optB88-vdW//rev-vdW-DF2 run on RuO3 adsorbate on Ru(10-15) (remark: the same calculation in rev-vdW-DF2 missed its lab check on binding energies) finished: harmonic Gibbs free energy of adsorption at 10 Pa and 200 °C = -4.87 eV, harmonic Gibbs free energy of adsorption at 10 Pa and 300 °C = -4.58 eV, harmonic Gibbs free energy of adsorption at 10 Pa and 400 °C = -4.30 eV
DD-r2SCAN run on diamond cubic silicon (Fd-3m, cubic), nearest-neighbor H_i–C_i pair, ground-state structure at each charge state q finished: V_rel (q = 0) = 9.5 Å^3, biaxial strain coefficient of the defect formation energy ((001) plane, tensile positive), lowest value over all orientations, charge state 0 = -164 meV/%, largest (most positive or least negative) strain derivative of the formation energy among defect orientations, (001) biaxial tension, q = 0 = 97 meV/%, strain derivative of the defect formation energy for uniaxial stress along [110] (tensile strain positive), charge state 0, minimum over defect orientations = -82 meV/%, rate of change of the formation energy with uniaxial-stress tensile strain along [110], q = 0, highest value over orientations = 95 meV/%
scalar-relativistic CCSD(T) run on pair of neutral B and Tc atoms in vacuum, lowest potential curve found, separated-atom asymptote set to zero (remark: not checked against measurements) finished: two-body interaction energy at 0.125 Å separation = 9917.2 eV, two-body interaction energy at 0.15 Å separation = 7167.4 eV, two-body interaction energy at 0.2 Å separation = 4205.8 eV, two-body interaction energy at 0.25 Å separation = 2723.7 eV, two-body interaction energy at 0.3 Å separation = 1817.8 eV, two-body interaction energy at 0.35 Å separation = 1240.5 eV
transition-state theory on ωB97M-V//PBE0-D3(BJ) run on gas-phase reaction Hf(NHMe)(OMe)3 → HfH(OMe)3 + HN=CH2 (remark: not checked against measurements; the saddle lies below the separated products) finished: decadic logarithm of k∞ in s⁻¹ at a temperature of 200 °C = -7.7, decadic logarithm of k∞ in s⁻¹ at a temperature of 300 °C = -4.2, decadic logarithm of k∞ in s⁻¹ at a temperature of 400 °C = -1.6
harmonic transition-state theory on rev-vdW-DF2 run on decomposition of surface-bound Si2H6 to surface-bound SiH3SiH2 and hydrogen adatom on Cu(111) (remark: this method missed its lab check on barriers; it probably has a faster way to split) finished: log₁₀(k_−1/s⁻¹), reverse step, per site with θ = 1 for each reacting adsorbate, T = 300 °C = 11.5, log10 of the reaction probability per incident gas molecule at 300 °C = 0.0
PBEsol (partly with r2SCAN force constants) + T-matrix and Boltzmann transport run on 2H-aluminum nitride, point defect O_i, defect charge -2, concentration 1e20 cm⁻³, carrier-phonon scattering not included (remark: the same calculation in r2SCAN missed its lab check on dopants that give free carriers; the defect's scattering is probably a little low) finished: κL (⊥ c, 300 K) = 100 W m-1 K-1, lattice thermal conductivity along the c axis at 300 K = 102 W m-1 K-1
r2SCAN+rVV10 run on Hf0.25Zr0.75O2 with the antipolar Pbca structure, fully relaxed Zr24Hf8O64 supercell, one special quasi-random structure finished: effective coordination number (ECN) of Hf = 6.9, average bond distance of Hf to its bonded neighbors = 2.137 Å, effective coordination number (ECN) of Zr = 6.8, average bond distance of Zr to its bonded neighbors = 2.149 Å, effective coordination number (ECN) of O = 3.5, average bond distance of O to its bonded neighbors = 2.144 Å
HSE06 (partly with r2SCAN force constants) + T-matrix and Boltzmann transport run on zinc-blende gallium phosphide, vacant P lattice site, defect charge +3, concentration 1e20 cm⁻³, carrier-phonon scattering not included (remark: the same calculation in r2SCAN missed its lab check on dopants that give free carriers; the defect's scattering is probably a little low; a lower structure may have been missed; this charge state may not be the stable one) finished: lattice thermal conductivity at 300 K with a boundary scattering length of 20 nm = 5.54 W m-1 K-1, lattice thermal conductivity at 300 K with a boundary scattering length of 100 nm = 10.1 W m-1 K-1, lattice thermal conductivity at 300 K with a boundary scattering length of 1000 nm = 16.4 W m-1 K-1
r²SCAN run on ZnTe (F-43m) finished: diagonal element of the isotropic on-site force-constant matrix of Zn = 5.2 eV/Å²
ωB97M-V//r2SCAN+rVV10 run on Ta(NMe2)5 adsorbed on β-Si3N4(0001) with 6.0 OH and 6.0 NH per nm², coverage 0.67 per nm², reacted: TaC10H31N5 (with H from the surface, unbound) (remark: not checked against measurements; the surface is metastable, as it has a lower form; other products may be lower) finished: E_ads for reactive adsorption from the gas phase (negative if exothermic) = -1.31 eV
optB88-vdW//r2SCAN+rVV10 run on OH-terminated amorphous SiO2 (4.1 OH nm⁻²), GeH4 adsorbed, 1.45 nm² supercell (remark: not checked against measurements; one patch of a glass that a learned potential made; the reference surface relaxed to a lower form; the slab has a lower form) finished: molecular E_ads, negative for exothermic adsorption = -0.42 eV
r2SCAN+rVV10 run on 6-layer stack of InSe in AbbA BccB AbbA BccB AbbA BccB stacking, stacking listed bottom to top, anions in uppercase finished: lattice parameter fixed to that of the isolated monolayer = 4.005 Å
rev-vdW-DF2 run on SiCl3 adsorbed on Si-terminated ZrSi2(021) (axes c < a < b) finished: q_ads (Bader) = -0.49 e, work function change upon adsorption at one adsorbate per 0.92 nm² = 0.02 eV, highest harmonic vibrational frequency of the adsorbate = 534 cm⁻¹
r²SCAN run on AlSrSi (P-6m2, hexagonal), r²SCAN geometry finished: ballistic conductance per unit area across the (0001) plane = 0.282 ×10¹⁵ S/m², ballistic conductance per unit area across the (10-10) plane = 0.414 ×10¹⁵ S/m², ballistic conductance per unit area across the (11-20) plane = 0.410 ×10¹⁵ S/m², ballistic conductance per unit area across the (10-11) plane = 0.379 ×10¹⁵ S/m²
r2SCAN+rVV10 run on α-PbO2 form of TiO2 co-doped on the Ti sublattice with 1 Er and 1 Ta per 8 formula units, stress-free C2 structure, lowest-energy arrangement identified (remark: not checked against measurements; the α-PbO2-type cell is partly reconstructed; the α-PbO2-type cell's phonons weren't tested) finished: min(a, b, c) = 4.644 Å, middle lattice parameter = 4.961 Å, largest of the lattice constants a, b and c = 5.411 Å, volume per formula unit = 31.11 Å^3, maximum displacement d_max from ideal sites = 0.66 Å
RPBE run on Si substituting for Mo at the Σ3 (111)[1-10] symmetric tilt grain boundary in bcc Mo, boundary decorated with one Si atom per 0.17 nm², elongated along its normal at 0 K with the cross-section held fixed, bicrystal cell of 30 sites, smallest width 4.5 Å, interboundary distance 14 Å (remark: not checked against measurements) finished: relative change in theoretical tensile strength from the clean GB = -22.5 %